DFT results

compound & space group & functional & bulk modulus [GPa] & measured \\
\hline
monoclinic Tl$_2$Ta$_2$HP$_7$O$_{24}$ & P2$_1$/m & DFT-r2SCAN & 33 & - \\
antiperovskite TlTi$_3$C & - & DFT-r2SCAN & 155 & - \\
triclinic CoTe$_6$O$_{13}$ & P$\bar{1}$ & r²SCAN+U & 48 & - \\
Bi2Ga2Al2O9 & Pbam & DFT-r2SCAN & 110 & - \\
tetragonal silicon dioxide & I$\bar{4}$2d & DFT-r2SCAN & 26 & SiO2 (amorphous, fused silica): bulk modulus = 36.6 GPa \\
DyPtBi & F-43m & DFT-r2SCAN & 100 & - \\
hexagonal GaCoTh & P$\bar{6}$2m & DFT-r2SCAN & 118 & - \\
rhombohedral Ga$_2$Cu$_2$Y$_2$La & R$\bar{3}$m & DFT-r2SCAN & 62 & - \\